Computed values

We ran rMS-RPBEl on LaGaSe2 [#4] and found that its heat of formation is -1.32 eV/atom.
When Ta3Al2 [P4/mbm] is calculated with HSE06 (remark: doubtful: it includes the strain energy of another functional's geometry), the heat of formation is -0.33 eV/atom.
When TlCdRhI6 [P312] is calculated with rMS-RPBEl, the heat of formation is -0.41 eV/atom.
When Nb4V2CN5 [P3m1] is calculated with r²SCAN, the heat of formation is -1.12 eV/atom.
When TaNbCo6Al4 [#139] is calculated with r²SCAN, the heat of formation is -0.38 eV/atom.
When BaPtInSn2 [#44] is calculated with r2SCAN+SOC, the heat of formation is -0.72 eV/atom.
When Ni2In [#227] is calculated with r2SCAN+rVV10, the heat of formation is -0.02 eV/atom.
We ran PBEsol on ScPdNi4 [F-43m] and found that its heat of formation is -0.40 eV/atom.
We ran PBEsol on MgYAu2 [#194] and found that its heat of formation is -0.79 eV/atom.
When YCuAg3Zn2 [#42] is calculated with GAM, the heat of formation is -0.05 eV/atom.
We ran r²SCAN on PbCd2Hg2Se5 [#119] and found that its heat of formation is -0.48 eV/atom.
When BaZnS2 [#166] is calculated with HSE06, the heat of formation is -1.43 eV/atom.
When Hf2GaC [#194] is calculated with HSE06, the heat of formation is -0.87 eV/atom.
We ran SevenNet-0+D3(BJ) (machine-learned potential) on ThTeF2 [#59] and found that its heat of formation is -2.93 eV/atom.
We ran PET-OMat-S (machine-learned potential) on TaIrAl [#74] and found that its heat of formation is -0.59 eV/atom.
When BaMg3SnN4 [Cm] is calculated with PET-OMat-S (machine-learned potential), the heat of formation is -0.60 eV/atom.